DFT results

According to transition-state theory on rev-vdW-DF2//r²SCAN+rVV10, MoO2Cl2 adsorbed on a full inhibitor layer of aniline (bound by aniline + NH2* → C6H6N* + NH3; 3.8 per nm²) on amino-functionalized HfO<sub>2</sub>(001) (monoclinic phase, μ-NH<sub>2</sub> coverage 3.8/nm², μ-OH coverage 3.8/nm²) (A = 1.06 nm², P = 10 Pa) (remark: not checked against measurements; the slab has a lower form; with estimated vibrations) has a log10(equilibrium coverage) of the molecularly adsorbed species at 400 °C, as a fraction of sites and with reactions neglected of -10.3.
At the transition-state theory on optB88-vdW//r²SCAN+rVV10 level, tetrakis(dimethylamido)hafnium adsorbed on a full inhibitor layer of phenylphosphonic acid (bound by PhPO3H2 → PC6H6O3* + ½ H2; 2.0 per nm²) on pristine W(110) (A = 1.48 nm², P = 10 Pa) (remark: not checked against measurements; with estimated vibrations) shows a log10(equilibrium coverage) of the molecularly adsorbed species at 250 °C, as a fraction of sites and with reactions neglected of -5.3.
According to transition-state theory on r²SCAN+rVV10, bis(N,N'-diisopropylacetamidinato)cobalt adsorbed on amorphous SiO<sub>2</sub> film surface with an areal OH density of 4.1/nm² (A = 1.45 nm², P = 10 Pa) (remark: not checked against measurements; one patch of a glass that a learned potential made; the slab has a lower form) has a log10(equilibrium coverage) of the molecularly adsorbed species at 250 °C, as a fraction of sites and with reactions neglected of -3.4.
At the transition-state theory on rev-vdW-DF2//r²SCAN+rVV10 level, SiH3(NSi2H6) adsorbed on a full inhibitor layer of butanethiol (bound by BuSH → C4H9S* + ½ H2; 5.6 per nm²) on pristine TiN(100) (A = 1.78 nm², P = 10 Pa) (remark: not checked against measurements; the reference layer relaxed to a lower form; with estimated vibrations) shows a log10(equilibrium coverage) of the molecularly adsorbed species at 250 °C, as a fraction of sites and with reactions neglected of -9.9.
According to transition-state theory on r²SCAN+rVV10, Mo(CO)6 adsorbed on a full inhibitor layer of acetic acid (bound by AcOH → C2H3O* + O* + ½ H2; 3.9 per nm²), less one molecule per cell, on pristine Mo(110) (A = 1.54 nm², P = 10 Pa) (remark: not checked against measurements; with estimated vibrations) has a log10(equilibrium coverage) of the molecularly adsorbed species at 250 °C, as a fraction of sites and with reactions neglected of -5.7.
According to transition-state theory on optB88-vdW//r²SCAN+rVV10, H2O adsorbed on a full inhibitor layer of 1-hexyne (bound by BuCCH → C6H9* + ½ H2; 6.3 per nm²) on pristine Ru(0001) (A = 1.57 nm², P = 10 Pa) (remark: r2SCAN+rVV10 missed its lab check on layers' densities and losses) has a log10(equilibrium coverage) of the molecularly adsorbed species at 250 °C, as a fraction of sites and with reactions neglected of -7.8.
According to transition-state theory on optB88-vdW//r²SCAN+rVV10, Co(CO)3(NO) adsorbed on a full inhibitor layer of butanethiol (bound by BuSH → C4H9S* + ½ H2; 6.1 per nm²), less one molecule per cell, on bare Cu(111) (1.48 nm² cell, gas at 10 Pa) (remark: not checked against measurements; with estimated vibrations) has a log10(equilibrium coverage) of the molecularly adsorbed species at 250 °C, as a fraction of sites and with reactions neglected of -7.4.
According to transition-state theory on HSE06-D3(BJ)//r²SCAN+rVV10, H2O adsorbed on a full inhibitor layer of butyltrihydroxysilane (bound by Si(nBu)(OH)3 + NH2* → SiC4H11O3* + NH3; 3.4 per nm²) on NH<sub>2</sub>/NH-terminated amorphous Si<sub>3</sub>N<sub>4</sub> (4.3 NH<sub>2</sub>/nm², 4.3 NH/nm²) (A = 1.16 nm², P = 10 Pa) (remark: r2SCAN+rVV10 missed its lab check on layers' densities and losses; one patch of a glass that a learned potential made; the slab has a lower form) has a log10(equilibrium coverage) of the molecularly adsorbed species at 250 °C, as a fraction of sites and with reactions neglected of -8.1.